PW6B95-D3(BJ)//ωB97X-D3(BJ) gives the product adduct in the gas-phase ligand-exchange reaction of SiHCl2CH3 with Al(CH3)3 to give SiCl2(CH3)2 and AlH(CH3)2 (singlet state) (remark: not checked against measurements) an enthalpy at 298 K relative to the separated reactants of -51.5 kJ/mol.
rev-vdW-DF2//r2SCAN+rVV10 gives the reaction HCl(g) → HCl(surface, split or whole) on initially clean m-ZrO2(001) with 11.2 HCl/nm² adsorbed (rearranged structure) (1.07 nm² surface cell) (remark: not checked against measurements; a rebuilt layer, which a real surface needn't reach) a mean reaction energy (from zero up to this coverage) of -1.05 eV and a mean reaction energy (from 8.4 per nm² up to this coverage) of -0.41 eV.
HSE06 hybrid DFT predicts that Ta incorporated on the Hf sublattice in o-HfO2 (Pca2_1) (charge 0, spin 1/2, about C1 symmetry, nucleus: Ta with 7 O at 2.02 to 2.25 Å, part of the defect and with the most spin) (remark: transition-metal guests' couplings missed their lab check; the electron may be partly the host's own; the orbital term is left out, and may be large; the isotropic part lacks core polarization; in a test radical the isotropic part was over 25% off the all-electron value) has an axial ¹⁸¹Ta hyperfine coupling b (A∥ = a + 2b) of -76.3 MHz.
PBEsol on HSE06 geometries gives W incorporated on the Hf sublattice paired with Sr incorporated on the Hf sublattice in ordered Hf0.5Zr0.5O2 (Pc) (polar orthorhombic phase, Hf and Zr in alternate (001) planes, charge +1, spin 1/2, about C1 symmetry, nucleus: Zr with 7 O at 2.03 to 2.29 Å, 4.02 Å from the atom with the most spin) (remark: this charge is never the stable one; the isotropic part is numerically unsure by about 3 MHz; the isotropic part lacks core polarization) an isotropic ⁹¹Zr hyperfine coupling a of -11.4 MHz.
ωB97M-V/SMD//B3LYP-D4 with no outer waters predicts that the aqueous complexation reaction [Ga(H2O)6]³⁺ + C5H10NO2S⁻ = [Ga(C5H10NO2S)(H2O)4]²⁺ + 2 H2O (ligand, in any protonation state: L-methioninate) (remark: this method missed its lab check; the method's mean absolute error on like measurements is 9.3 log units) has a log10 of the binding constant at 25 °C of 21.7 and a standard Gibbs energy of reaction at 25 °C of -123.6 kJ/mol.
HSE06 hybrid DFT predicts that a Si dangling bond (backed by three Si, a centre of the Pb family) with added O near the interface of Si4O5N2 on (001)-oriented Si (located in Si, interface 1 at a distance of 0.9 Å) (remark: one site in one model; a lower structure may be missing; the passivant also bonds to other atoms; its rebonding leaves an atom further out short of a bond; this method missed its lab check) has a transition level above valence band of Si (+1/0) of 0.20 eV and a transition level above valence band of Si (0/-1) of 1.02 eV.
r2SCAN+rVV10 gives initially bare ZrN(100), after adsorbing 2.4 O per nm² (0.84 nm² cell) (remark: a rebuilt layer, which a real surface needn't reach) a mean Bader charge before the modification (surface Zr bonded to 1 O of the added atoms) of 1.99 e, a mean Bader charge after the modification (surface Zr bonded to 1 O of the added atoms) of 2.26 e, a mean length of the intact back bonds to N before the modification (surface Zr bonded to 1 O of the added atoms) of 2.268 Å and a mean length of the intact back bonds to N after the modification (surface Zr bonded to 1 O of the added atoms) of 2.323 Å.
rev-vdW-DF2 gives the band of the bend of OH bonded to two Al (the higher in wavenumber of 2 such; 5 modes per cell) at the reacting site before the step O-H* + RuCp2 → O-Ru(C5H5)* + CpH on OH-terminated α-Al2O3(0001) with 15.3 bridging OH nm⁻² (cell area 1.4 nm²) (remark: not checked against measurements) an infrared intensity (per cell, field normal to the surface) of 50 km/mol.
HSE06 hybrid DFT predicts that Hg incorporated on the Si sublattice in zinc-blende Si0.5Ge0.5 (F-43m) (an ordered alloy, charge 0, spin 1, about C3v symmetry, nucleus: Hg with 4 Ge at 2.49 to 2.59 Å, part of the defect, 2.59 Å from the atom with the most spin) (remark: the ground state is unsure) has a net spin on the atom (in its Voronoi cell) of 0.236 electrons, a net s spin on the atom (in its PAW sphere) of -0.009 electrons, a net p spin on the atom (in its PAW sphere) of 0.123 electrons and a net d spin on the atom (in its PAW sphere) of 0.029 electrons.
r2SCAN+rVV10 gives the (111) surface of cubic bixbyite Y2O3, initially clean, after substitution of 2 Br for each of 3.1 O atoms per nm² (1.94 nm² surface cell) (remark: a rebuilt layer, which a real surface needn't reach) a mean Bader charge (added Br bonded to 3 Y) of -0.73 e and a mean Br-Y bond length (added Br bonded to 3 Y) of 2.939 Å.
RPBE gives Co (P6_3/mmc) ((0001) equi-biaxial tensile straining with free Poisson relaxation perpendicular to the plane) (remark: not checked against measurements) an ideal biaxial strength (first peak of the true stress) of 21.8 GPa and an engineering biaxial strain at the peak stress of 12 %.
HSE06 hybrid DFT predicts that a B vacancy paired with Si incorporated on the B sublattice in h-BN (P6_3/mmc) (at the measured lattice, charge -3, spin 1/2, about C1 symmetry, nucleus: N with 2 B at 1.38 to 1.39 Å, 2.56 Å from the atom with the most spin) has a net p spin on the atom (in its PAW sphere) of 0.011 electrons.
G0W0@ωB97X-D3(BJ)//ωB97X-D3(BJ) predicts that gaseous GeFBr2 (name: dibromofluorogermyl radical) (remark: not checked against measurements) has a binding energy of occupied level 1 (counted from the highest, with levels of like energy grouped) of 9.8 eV, a binding energy of occupied level 2 (counted from the highest, with levels of like energy grouped) of 11.3 eV, a binding energy of occupied level 3 (counted from the highest, with levels of like energy grouped) of 11.6 eV, a binding energy of occupied level 4 (counted from the highest, with levels of like energy grouped) of 11.9 eV, a binding energy of occupied level 5 (counted from the highest, with levels of like energy grouped) of 12.3 eV and a binding energy of occupied level 6 (counted from the highest, with levels of like energy grouped) of 12.7 eV.
r2SCAN meta-GGA predicts that Ru substituting for Si at the Σ5 (310)[001] symmetric tilt grain boundary in fluorite CoSi2 (one solute atom per 0.89 nm²) (remark: not checked against measurements; the solute relaxes over 1 Å off that site) has a segregation energy from a substitutional site in bulk CoSi2 (negative if bound) (most stable site) of -1.29 eV.
PBEsol on r2SCAN+rVV10 geometries gives a metal-ferroelectric-metal stack of (111)-oriented Pca2_1 Hf0.5Zr0.5O2 and Rh(111) electrodes at zero bias (10-cation-layer film, cation-ordered, fcc Rh electrodes strained to the film's lattice, monodomain, sharp interfaces, polarization referenced to the cubic fluorite phase) (remark: not checked against measurements) an out-of-plane electric field in the film (negative if it opposes the polarization) of 0.3 MV/cm.
r2SCAN meta-GGA gives InSb (F-43m) with Si on 6.25% of the Sb sites (9.0×10²⁰ cm⁻³) (periodic array of neutral dopants, at the undoped r2SCAN+rVV10 lattice, no spin-orbit coupling) (remark: not checked against measurements) a dopant scattering potential for holes (rms matrix element times cell volume, between states 0.68 Å⁻¹ apart and 0.27 eV from the band edge) of 35 eV Å³.